Ba3Ga2Sb4 in C2/c by r²SCAN+rVV10 -> formation energy -0.9 eV per atom
Sc6Pd5Si in Cmmm by DFT (r2SCAN) -> formation energy -0.9 eV per atom
α-Rb₂Al₂O(BO₃)₂ by DFT (r2SCAN) -> formation energy -2.8 eV per atom
K₂PdHgH₆ (potassium palladium mercury hydride) in Fm3̄m by DFT (r2SCAN) -> formation energy -0.2 eV per atom
intermetallic Nb₄FeBi₂ in I4/mcm by DFT (r2SCAN) -> formation energy 0.0 eV per atom
La2RhZn in P21/m by DFT (r2SCAN) -> formation energy -0.6 eV per atom
Na2CuRhF8 in C2/m by r²SCAN+U -> formation energy -2.2 eV per atom
intermetallic Sc₂MgPd₄Sn in R3̄m by DFT (r2SCAN) -> formation energy -0.9 eV per atom